First-principles data

At the PBE0-D3(BJ) level, gaseous MoBr3 shows an energy of the broken-symmetry doublet relative to the quartet of 64.5 kJ/mol.

According to PBE0-D3(BJ), gaseous RuCl (remark: spin-orbit coupling is treated only roughly) has an energy of the broken-symmetry doublet relative to the quartet of 63.8 kJ/mol.

According to PBE0-D3(BJ), gaseous Co(nacnac)2 (nacnac: N,N'-dimethyl-2,4-pentanediiminato) has an energy of the broken-symmetry doublet relative to the quartet of 63.8 kJ/mol.

At the r2SCAN-D4//PBE0-D3(BJ) level, gaseous ZrH (remark: spin-orbit coupling is treated only roughly; a ground state's spin is unsure) shows an energy of the broken-symmetry doublet relative to the quartet of 23.7 kJ/mol.

According to ωB97M(2)//PBE0-D3(BJ), gaseous CoCl2(NH3) has an energy of the broken-symmetry doublet relative to the quartet of 58.7 kJ/mol.

According to r2SCAN-D4//PBE0-D3(BJ), gaseous MoF3 has an energy of the broken-symmetry doublet relative to the quartet of 52.3 kJ/mol.

At the r2SCAN-D4//PBE0-D3(BJ) level, gaseous RhF6 shows an energy of the broken-symmetry doublet relative to the quartet of 43.6 kJ/mol.

According to ωB97M(2)//PBE0-D3(BJ), gaseous IrF6 has an energy of the broken-symmetry doublet relative to the quartet of 48.1 kJ/mol.